CaNi4Mn3O8 (R-3m) by r2SCAN → mean atomic volume 10 A^3/atom
Ruddlesden-Popper Al<sub>2</sub>La<sub>2</sub>SrO<sub>7</sub> by r2SCAN → net spin moment 0.0 Bohr magnetons per atom